Calculations on a free-standing (111) slab of polar orthorhombic (Pca21) ZrO2 with 5 cation layers (polar c direction, ε∥ = -1.5% (biaxial), each 44 Å² cell carrying 1 extra OH⁻ on its positive surface and 1 extra H⁺ on its negative surface) with r2SCAN+rVV10 (remark: not checked against measurements) yield an effective coordination number in cation layer 1 (counted from the polarization's positive face) of 6.1, an effective coordination number in cation layer 2 (counted from the polarization's positive face) of 6.7, an effective coordination number in cation layer 3 (counted from the polarization's positive face) of 6.8, an effective coordination number in cation layer 4 (counted from the polarization's positive face) of 6.8 and an effective coordination number in cation layer 5 (counted from the polarization's positive face) of 5.9.
With r2SCAN+rVV10, we obtain for a free-standing (112) film of 8 cation layers cut from tetragonal (P42/nmc) Hf0.5Zr0.5O2 (indexed on a 3.6 × 3.6 × 5.2 Å cell, Hf and Zr in alternate planes, with 1 × (O added as a peroxide) on each face per 37 Å² cell) (remark: not checked against measurements) an effective coordination number in cation layer 1 (counted from the surface, mean of both faces) of 5.8, an effective coordination number in cation layer 2 (counted from the surface, mean of both faces) of 6.7, an effective coordination number in cation layer 3 (counted from the surface, mean of both faces) of 7.3 and an effective coordination number in cation layer 4 (counted from the surface, mean of both faces) of 6.3.